First-principles data

Compound & Space group & Case & Functional & Remark & Result & experiment \\
\hline
CSn9 & I-4, tetragonal & - & PBEsol & - & N(E) within ~0.2 eV of EF 0.040 states/eV per atom & - \\
SiPSe3 & C2/m, monoclinic & - & WC & doubtful & N(E) within ~0.2 eV of EF 0.162 states/eV per atom & - \\
In2Ga3AlAs6 & P3m1, trigonal & +1% biaxial strain in (0001), no Poisson relaxation & PBE0 & - & computed lowest direct bandgap 1.383 eV & - \\
ordered Hf0.2Ti0.8S0.6Se1.4 & P3m1, trigonal & - & LDA & - & N(E) within ~0.4 eV of EF 0.292 states/eV per atom & - \\
WVGeSi3 & P4mm & - & SevenNet-l3i5 (machine-learned potential) & - & V/N 13.6 Å3/atom & - \\
strontium digallide (SrGa2) & P6/mmm, hexagonal & -1.5% axial strain in the [1-100] direction & r2SCAN & - & lowest zone-centre optic mode frequency (negative when imaginary) 74.89 cm-1 & - \\
Rh2Al5 & P63/mmc, hexagonal & under biaxial strain of +1.5% in the (10-10) plane & PW91 & - & computed E_gap 0.00 eV & - \\
copper peroxide (CuO2) & Fd-3m, cubic & - & WC & doubtful: the run may have ended in a false, metastable or unconverged electronic or spin state & formation energy from the elements -0.16 eV atom⁻¹ & - \\
rock-salt InN & Fm-3m & - & LDA (VWN) & doubtful: the gap is so narrow that the bands may be crossed or inverted & computed lowest direct bandgap 0.895 eV & InN (P63mc): band gap 0.69 eV \\
AuCuCl2 & P3m1 & - & PBE & - & formation energy from the elements -0.17 eV atom⁻¹ & - \\
ordered Mg0.5Cd0.5S & R3m, rhombohedral & under biaxial strain of +1% in the (0001) plane & RPBE & - & conduction-band effective mass 0.20 m_0 & - \\
wurtzite cadmium telluride & P63mc, hexagonal & - & Stillinger-Weber (force field) & - & G_VRH 19.95 GPa; Hill-averaged Young's modulus 51.77 GPa; elastic modulus C11 70.59 GPa; elastic modulus C12 30.36 GPa; elastic modulus C13 26.96 GPa; elastic modulus C33 74.06 GPa & CdTe (F-43m): shear modulus 14.2 GPa, Young's modulus 36.5 GPa (polycrystal, 298 K, hot-pressed Irtran) \\
CeOTe & F-43m & - & SevenNet-0 (machine-learned potential) & - & V/N 25.1 Å3/atom & - \\
Ga4Se3S & P3m1 & +2% uniaxial strain along [1-100], other dimensions held & PET-OMat-S+D3(BJ) (machine-learned potential) & - & ΔE vs. the undeformed cell 2.750 meV atom⁻¹; uniaxial stress (tension positive) 1.821 GPa & - \\
BiCrO3 & R32 & - & PET-OMat-S (machine-learned potential) & - & elastic modulus C44 58.74 GPa & - \\
InGa3Al2N6 & Cm, monoclinic & +1% axial strain in the [100] direction & PBEsol & - & longest In–neighbour distance in the first coordination sphere 2.136 Å; average strain perpendicular to the loading direction -0.268 % & - \\
Tc2Al & I4/mmm, tetragonal & -1.5% axial strain in the [001] direction & PET-OMAD-S (machine-learned potential) & - & ΔE vs. the undeformed cell 1.086 meV atom⁻¹; uniaxial stress (tension positive) -1.741 GPa & - \\
ordered W0.5Mo0.5SeTe & P-6m2, hexagonal & under biaxial strain of +0.5% in the (0001) plane & LDA & doubtful & hole effective mass (harmonic mean over directions) 0.975 m_0 & - \\
Sc2InAlN4 & P2/m & -1.5% biaxial strain in the (001) plane & LDA & doubtful & static dielectric constant ε0 42.0 & - \\
gallium(II) sulfide (GaS) & - & nanosheet, uniaxially strained in-plane by +0.75%, normal to a shortest lattice vector & WC & - & computed lowest direct bandgap 2.737 eV & - \\
cesium fluoride (CsF) & - & nanosheet, at the lattice parameters of TlF & vdW-DF-cx & - & hole effective mass (harmonic mean over directions) 2.507 m_0 & - \\
Ag3Pt & Pm-3m & +0.75% biaxial strain in the (001) plane & r2SCAN & - & ρ_calc 12.88 g cm⁻³; average nearest-neighbor distance ⟨dNN⟩ 2.861 Å; shortest center-to-vertex distance in the Ag coordination polyhedron 2.861 Å; longest Ag–neighbour distance in the first coordination sphere 2.889 Å; lattice strain perpendicular to the (001) planes -1.208 % & - \\
ordered In0.5Al0.5N & P3m1, trigonal & under biaxial strain of +0.5% in the (0001) plane & revPBE & - & hole effective mass (harmonic mean over directions) 0.400 m_0 & - \\
In7GaZrSe7 & P3m1, trigonal & - & r²SCAN+rVV10 & - & ρ_calc 5.524 g cm⁻³; average nearest-neighbor distance ⟨dNN⟩ 2.628 Å; a-axis length 3.861 Å; cell length c 35.34 Å; mean Zr-site bond distance (CN = 3) 2.670 Å & - \\